Ru2Rh2Co (space group Immm, no. 71) was studied in DFT (PBEsol) (remark: without LO-TO splitting), where its ω_max(Γ) equals 242 cm-1.

Within SevenNet-l3i5 (machine-learned potential), CdGdPtGe2 (space group I-4m2, no. 119) (remark: without LO-TO splitting) is found to have an ω_max(Γ) of 254 cm-1.

Lu2AsBi (space group R-3m, no. 166) (-1.2% biaxial strain parallel to (0001)) was studied in r2SCAN meta-GGA (remark: without LO-TO splitting), where its ω_max(Γ) equals 173 cm-1.

Within r2SCAN+D3(BJ), HfTi2Se6 (space group R-3, no. 148) (remark: without LO-TO splitting) is found to have an ω_max(Γ) of 280 cm-1.

ordered Sc0.75Ga0.25N (space group Cmmm, no. 65) (-1.5% biaxial strain parallel to (010)) was studied in PET-OMAD-S (machine-learned potential) (remark: without LO-TO splitting), where its ω_max(Γ) equals 695 cm-1.

Within GFN1-xTB (tight binding), Pd8Te (space group I4/mmm, no. 139) (+2% strain applied along the [001] axis) (remark: without LO-TO splitting) is found to have an ω_max(Γ) of 183 cm-1.

KYS2 (space group R-3m) (+2% biaxial strain in the (11-20) plane, other dimensions held) was studied in r2SCAN+D3(BJ)-ATM (remark: without LO-TO splitting), where its ω_max(Γ) equals 269 cm-1.

Within HSE06 hybrid DFT, La2CoGa (space group R3m) (remark: without LO-TO splitting) is found to have an ω_max(Γ) of 204 cm-1.